DFT results

Mn2Sn (space group No. 194), 119Sn Mössbauer spectrum
functional: r2SCAN
chemical isomer shift of tin relative to SnO2 or CaSnO3: 1.73 mm/s
quadrupole splitting ΔE_Q of Sn: 0.26 mm/s
EFG tensor eigenvalue V_zz for Sn: -3.06 ×10²¹ V/m²
EFG asymmetry parameter η at the Sn site: 0.30

Y2In3Sn (space group No. 25), 119Sn Mössbauer spectrum
functional: r2SCAN
chemical isomer shift of tin relative to SnO2 or CaSnO3: 2.00 mm/s
quadrupole splitting ΔE_Q of Sn: -0.32 mm/s
EFG tensor eigenvalue V_zz for Sn: 3.82 ×10²¹ V/m²
EFG asymmetry parameter η at the Sn site: 0.35